short-circuited Pt(111)/Hf0.5Zr0.5O2(111)/Pt(111) capacitor with the film in the ferroelectric Pca2_1 phase, 6 cation planes thick, ordered alloy, fcc Pt strained to fit the film, abrupt single-domain model, polarization counted from cubic fluorite, with La in place of all the outermost cations and 1/2 O removed for each outermost cation at its top interface
functional: PBEsol with a finer k-mesh on r2SCAN+rVV10 geometries
remark: not checked against measurements; an electrode reconstructed
energy of the up-polarized state relative to the down-polarized state: 0.02 J/m^2